First-principles data

DFT (PBEsol) run on tetragonal Nb2AlSb3 in #115 (remark: without LO-TO splitting) finished: top optical phonon = 351 cm-1
DFT (PBEsol) run on orthorhombic LaAg3In2 in #65 (remark: without LO-TO splitting) finished: top optical phonon = 206 cm-1
DFT (LDA) run on GaAlBSb3 in Imm2 (remark: without LO-TO splitting) finished: top optical phonon = 517 cm-1
DFT (PBEsol) run on rhombohedral TlHF2 in #166, under uniaxial strain of -1% in the [0001] direction (remark: without LO-TO splitting) finished: top optical phonon = 1453 cm-1
DFT (LDA) run on tetragonal Al4NAs2Sb in #82 (remark: without LO-TO splitting) finished: top optical phonon = 565 cm-1
PET-MAD-S 1.6 (machine-learned potential) run on trigonal ZrGe2O6 in #162 (remark: without LO-TO splitting) finished: top optical phonon = 757 cm-1
DFT (r2SCAN) run on Ti2Tl in I4/mmm (remark: without LO-TO splitting) finished: top optical phonon = 272 cm-1
PET-OMAD-S (machine-learned potential) run on rhombohedral In2B5P3As4 in #160 (remark: without LO-TO splitting) finished: top optical phonon = 758 cm-1
SevenNet-0 (machine-learned potential) run on AgTeF6 in Fm-3m (remark: without LO-TO splitting) finished: top optical phonon = 427 cm-1
PET-OMat-S+D3(BJ) (machine-learned potential) run on cubic NaCaBi in #216 (remark: without LO-TO splitting) finished: top optical phonon = 163 cm-1
DFT (PBEsol) run on D03 Fe3Ga, [001]–[110] shear strain: +4.5% (remark: without LO-TO splitting) finished: top optical phonon = 309 cm-1
PET-OMat-S (machine-learned potential) run on orthorhombic V3Pt5 in #38 (remark: without LO-TO splitting) finished: top optical phonon = 240 cm-1
hybrid DFT (HSE06) run on fluorite-type PtSn2, under biaxial strain of +2% in the (111) plane (remark: without LO-TO splitting) finished: top optical phonon = 146 cm-1
hybrid DFT (HSE06) run on tetragonal Rb2PdF5 in #123 (remark: without LO-TO splitting) finished: top optical phonon = 541 cm-1
DFT (PBEsol) run on orthorhombic ordered Sr0.5Ca0.5Cu in #38 (remark: without LO-TO splitting) finished: top optical phonon = 185 cm-1
DFT (r2SCAN) run on orthorhombic YGaAl2N4 in #25 (remark: without LO-TO splitting) finished: top optical phonon = 722 cm-1